DFT results

Calculations on substitutional As on the Si site at the Σ3 (111)[1-10] symmetric tilt grain boundary in NiSi2 (fluorite structure) (Si-site substitution at the loosest site, GB area per solute 0.88 nm²) with DFT (r2SCAN) (remark: not checked against measurements) yield a segregation energy from a substitutional site in bulk NiSi2 (negative if bound) of -1.09 eV.